At the PBE0-D3(BJ)/SMD//B3LYP-D4 level, aqueous-phase scission of the aluminum–arsenic bond in AlCl2(H2O)-AsH2 (a molecular model for AlAs) by HCl (3 more explicit waters, c(etchant) = 1 mol/L, etchant preassembled, direct reaction with no adduct, alternative to the lowest route found) (remark: this method missed its lab check; the metal has fewer neighbors than in many solids, so may react far more easily than its film; the metal may hold too few waters; ωB97M-V's barriers on metals are below measured ones) shows an effective activation Gibbs energy at 25 °C (maximum rise above the lowest preceding minimum, reactants included) of 52.1 kJ mol⁻¹.

At the ωB97M-V/SMD//B3LYP-D4 level, the Si–Ge bond-breaking reaction in the etching of SiGe by aqueous HF<sub>2</sub>⁻ with NH<sub>4</sub>⁺, modeled by the SiH(GeH<sub>3</sub>)<sub>2</sub>-GeH<sub>3</sub> cluster (3 further explicit waters, etchant at 1 mol/L, its parts already together, an alternative to the lowest path found, associative path) (remark: this method missed its lab check; ωB97M-V's barriers for Ge and SiGe are far above those from measured etch rates) shows an effective activation Gibbs energy at 25 °C (maximum rise above the lowest preceding minimum, reactants included) of 101.1 kJ mol⁻¹.

At the PBE0-D3(BJ)/SMD//B3LYP-D4 level, the cleavage of the Si–Ge bond by aqueous OH⁻ in the Si(GeH<sub>3</sub>)(SiH<sub>3</sub>)(OH)-GeH<sub>3</sub> cluster model of SiGe (3 further explicit waters, etchant at 1 mol/L, an alternative to the lowest path found, direct path with no adduct) (remark: this method missed its lab check; ωB97M-V's barriers for Ge and SiGe are far above those from measured etch rates) shows an effective activation Gibbs energy at 25 °C (maximum rise above the lowest preceding minimum, reactants included) of 65.7 kJ mol⁻¹.

According to LC-ωPBE-D3(BJ)/SMD//B3LYP-D4, the Si(SiH<sub>3</sub>)<sub>3</sub>–Cl + HF reaction in water (Si–Cl cleavage, cluster model of Si following a halogen etch) (4 further explicit waters, etchant at 1 mol/L, associative path) (remark: this method missed its lab check) has an effective activation Gibbs energy at 25 °C (maximum rise above the lowest preceding minimum, reactants included) of 46.6 kJ mol⁻¹ and a lg(k/s⁻¹) per bond from Eyring theory at 25 °C and c(etchant) = 1 mol/L of 4.6.

According to PBE0-D3(BJ)/SMD//B3LYP-D4, the aqueous scission of the germanium–silicon bond in GeH<sub>3</sub>-SiH<sub>3</sub> (a molecular model for SiGe) by HF in the presence of H<sub>3</sub>O⁺ (3 further explicit waters, etchant at 1 mol/L, its parts already together, an alternative to the lowest path found, dissociative path) (remark: this method missed its lab check; rough, as a constrained structure stands in for a saddle; ωB97M-V's barriers for Ge and SiGe are far above those from measured etch rates) has an effective activation Gibbs energy at 25 °C (maximum rise above the lowest preceding minimum, reactants included) of 190.2 kJ mol⁻¹.

At the r²SCAN-D4/SMD//B3LYP-D4 level, Ge–Si bond cleavage in GeH<sub>2</sub>(SiH<sub>3</sub>)-SiH<sub>3</sub> (a cluster model of SiGe) by HF in aqueous solution (no further explicit waters, etchant at 1 mol/L, direct path with no adduct) (remark: this method missed its lab check; ωB97M-V's barriers for Ge and SiGe are far above those from measured etch rates) shows an effective activation Gibbs energy at 25 °C (maximum rise above the lowest preceding minimum, reactants included) of 185.2 kJ mol⁻¹ and a lg(k/s⁻¹) per bond from Eyring theory at 25 °C and c(etchant) = 1 mol/L of -19.7.

At the ωB97M-V/SMD//B3LYP-D4 level, the Ge–Si oxidation reaction between HO<sub>2</sub>⁻ and the Ge(OH)<sub>2</sub>F–SiH<sub>3</sub> molecular cluster model of SiGe in aqueous solution (3 further explicit waters, etchant at 1 mol/L, multistep oxidation) (remark: this method missed its lab check; another path, with a much lower barrier, may be taken instead; ωB97M-V's barriers for Ge and SiGe are far above those from measured etch rates) shows an effective activation Gibbs energy at 25 °C (maximum rise above the lowest preceding minimum, reactants included) of 39.5 kJ mol⁻¹ and a lg(k/s⁻¹) per bond from Eyring theory at 25 °C and c(etchant) = 1 mol/L of 5.9.

At the DLPNO-CCSD(T)/CBS//B3LYP-D4 plus ωB97M-V/SMD solvation level, the Si–Ge oxidation reaction between ClO⁻ and the SiH<sub>2</sub>(OH)–GeH<sub>3</sub> molecular cluster model of SiGe in aqueous solution (3 further explicit waters, etchant at 1 mol/L, an alternative to the lowest path found, multistep oxidation) (remark: this method missed its lab check; only the oxidant's O transfer was searched, and its Cl transfer may be much faster; ωB97M-V's barriers for Ge and SiGe are far above those from measured etch rates) shows an effective activation Gibbs energy at 25 °C (maximum rise above the lowest preceding minimum, reactants included) of 40.8 kJ mol⁻¹.

At the r²SCAN-D4/SMD//B3LYP-D4 level, the Y(OH)<sub>2</sub>(H<sub>2</sub>O)-OSi(OH)<sub>3</sub> + HF<sub>2</sub>⁻ reaction in water (Y–O bond breaking, Y silicate cluster model) (3 further explicit waters, etchant at 1 mol/L, a path on which the metal first binds the new group) (remark: this method missed its lab check; the metal has fewer neighbors than in many solids, so may react far more easily than its film; the metal may hold too few waters; ωB97M-V's barriers on metals are below measured ones; forms with a further bridge, which can be much lower, were left out) shows an effective activation Gibbs energy at 25 °C (maximum rise above the lowest preceding minimum, reactants included) of 28.9 kJ mol⁻¹ and a lg(k/s⁻¹) per bond from Eyring theory at 25 °C and c(etchant) = 1 mol/L of 7.7.

According to LC-ωPBE-D3(BJ)/SMD//B3LYP-D4, the aqueous oxidation of the Si-Ge bond of SiH(GeH3)2-GeH3 (a cluster model of SiGe) by H2O2 with F⁻ (3 further explicit waters, etchant at 1 mol/L, its parts already together, multistep oxidation) (remark: this method missed its lab check; ωB97M-V's barriers for Ge and SiGe are far above those from measured etch rates) has an effective activation Gibbs energy at 25 °C (maximum rise above the lowest preceding minimum, reactants included) of 137.5 kJ mol⁻¹ and a decadic logarithm of the Eyring–Polanyi rate per bond in s⁻¹ at 25 °C with the pre-formed etchant complex at 1 mol dm⁻³ of -11.3.

At the ωB97M-V/C-PCM//B3LYP-D4 level, the Si(NH<sub>2</sub>)<sub>3</sub>-NH<sub>2</sub> + H2O reaction in aqueous solution (Si–N cleavage, silicon nitride cluster model) (1 further explicit water, in pure water, associative path) (remark: this method missed its lab check; ωB97M-V's Si-N barriers are far below those from measured etch rates) shows an effective activation Gibbs energy at 25 °C (maximum rise above the lowest preceding minimum, reactants included) of 95.3 kJ mol⁻¹ and a log10 k (Eyring, per bond, k in s⁻¹, 25 °C, pure water) of -3.9.

At the r²SCAN-D4/SMD//B3LYP-D4 level, the cleavage of the Si–O bond by aqueous OH⁻ in the SiF<sub>3</sub>-OSi(OH)<sub>3</sub> cluster model of SiO<sub>2</sub> (1 further explicit water, etchant at 1 mol/L, a second alternative to the lowest path found, associative path) (remark: this method missed its lab check; with so few waters the barrier may be far off) shows an effective activation Gibbs energy at 25 °C (maximum rise above the lowest preceding minimum, reactants included) of 88.1 kJ mol⁻¹.

According to ωB97M-V/SMD//B3LYP-D4, the aqueous reaction Si(OH)<sub>3</sub>-NHSiH<sub>3</sub> + OH⁻ (Si–N scission, SiN_x cluster model) (6 further explicit waters, etchant at 1 mol/L, an alternative to the lowest path found, associative path) (remark: this method missed its lab check; ωB97M-V's Si-N barriers are far below those from measured etch rates) has an effective activation Gibbs energy at 25 °C (maximum rise above the lowest preceding minimum, reactants included) of 63.6 kJ mol⁻¹.

According to DLPNO-CCSD(T)/CBS//B3LYP-D4 plus ωB97M-V/SMD solvation, the aqueous cleavage of the Si-Sb bond of SiH2(OH)-SbH2 (a cluster model of antimony-doped silicon) by acid hydrolysis with H3O⁺ (3 further explicit waters, etchant at 1 mol/L, associative path) (remark: this method missed its lab check; probably too high, as the hydronium must stay beside the bond) has an effective activation Gibbs energy at 25 °C (maximum rise above the lowest preceding minimum, reactants included) of 114.2 kJ mol⁻¹ and a lg(k/s⁻¹) per bond from Eyring theory at 25 °C and c(etchant) = 1 mol/L of -7.2.

At the ωB97M-V/C-PCM//B3LYP-D4 level, hydrolysis of the Si–O bond in the SiO<sub>2</sub> cluster model Si(OSiH<sub>3</sub>)(OH)<sub>2</sub>-OH by H2O in aqueous solution (3 further explicit waters, in pure water, associative path) (remark: this method missed its lab check) shows an effective activation Gibbs energy at 25 °C (maximum rise above the lowest preceding minimum, reactants included) of 92.1 kJ mol⁻¹ and a log10 k (Eyring, per bond, k in s⁻¹, 25 °C, pure water) of -3.3.

According to r²SCAN-D4/SMD//B3LYP-D4, the Sn-O bond-breaking reaction in wet etching of Sn silicate by aqueous HF (cluster model SnF<sub>3</sub>-OSi(OH)<sub>3</sub>) (3 further explicit waters, etchant at 1 mol/L, a path on which the metal first binds the new group) (remark: this method missed its lab check; the metal has fewer neighbors than in many solids, so may react far more easily than its film; the metal may hold too few waters; ωB97M-V's barriers on metals are below measured ones; forms with a further bridge, which can be much lower, were left out) has an effective activation Gibbs energy at 25 °C (maximum rise above the lowest preceding minimum, reactants included) of 55.1 kJ mol⁻¹ and a lg(k/s⁻¹) per bond from Eyring theory at 25 °C and c(etchant) = 1 mol/L of 3.1.